Computed values

Calculations on the Oᵢ defect in tetragonal BaLa₂PtO₅ [P4/mbm, No. 127] with r²SCAN with HSE06 band edges (remark: further charges may be stable) yield a number of singly occupied orbitals in the 0 charge state of 0.00, a number of singly occupied orbitals in the -1 charge state of 1 and a number of singly occupied orbitals in the -2 charge state of 0.00.
Calculations on F on S's site in I-Cu2WS4 [I-42m] with r²SCAN+rVV10 with HSE06 band edges yield a number of singly occupied orbitals in the +1 charge state of 0.00, a number of singly occupied orbitals in the 0 charge state of 1 and a number of singly occupied orbitals in the -1 charge state of 0.00.
With r²SCAN with HSE06 band edges, we obtain for the N_S defect in orthorhombic Mg₂HgS₃ [Fdd2, No. 43] (at (0, 0.25, 0.37) on the 16b Wyckoff position) (remark: further charges may be stable) a number of singly occupied orbitals in the +3 charge state of 2, a number of singly occupied orbitals in the +2 charge state of 1, a number of singly occupied orbitals in the +1 charge state of 0.00 and a number of singly occupied orbitals in the -1 charge state of 0.00.
With r²SCAN with HSE06 band edges, we obtain for the Sn_In defect in orthorhombic CuInHfS₄ [Imma, No. 74] a number of singly occupied orbitals in the +1 charge state of 0.00, a number of singly occupied orbitals in the 0 charge state of 1 and a number of singly occupied orbitals in the -1 charge state of 0.00.
With r²SCAN+rVV10 with HSE06 band edges, we obtain for the Tiᵢ defect in hexagonal boron nitride a number of singly occupied orbitals in the +2 charge state of 2, a number of singly occupied orbitals in the +1 charge state of 3, a number of singly occupied orbitals in the 0 charge state of 2 and a number of singly occupied orbitals in the -1 charge state of 1.
Calculations on a vanadium-on-tellurium antisite defect in monoclinic ScVTe₂O₈ [P2₁/c, No. 14] (crystallographic site 4e, x/a = 0.35, y/b = 0.74, z/c = 0.28) with r²SCAN+rVV10 with HSE06 band edges yield a number of singly occupied orbitals in the +1 charge state of 0.00, a number of singly occupied orbitals in the 0 charge state of 1 and a number of singly occupied orbitals in the -1 charge state of 2.
With r²SCAN with HSE06 band edges, we obtain for the N_Al defect in monoclinic YAl₇N₈ [Cm, No. 8] (at (0.25, 0.26, 0.51) on the 4b Wyckoff position) (remark: further charges may be stable) a number of singly occupied orbitals in the +2 charge state of 0.00, a number of singly occupied orbitals in the 0 charge state of 0.00, a number of singly occupied orbitals in the -1 charge state of 1, a number of singly occupied orbitals in the -2 charge state of 0.00, a number of singly occupied orbitals in the -3 charge state of 1 and a number of singly occupied orbitals in the -4 charge state of 0.00.
Calculations on Pb on Bi's site in Bi3InMo2O12 [C2/c] (site 4e at 0 0.16 0.25) with r²SCAN with HSE06 band edges yield a number of singly occupied orbitals in the +1 charge state of 0.00, a number of singly occupied orbitals in the 0 charge state of 1 and a number of singly occupied orbitals in the -1 charge state of 0.00.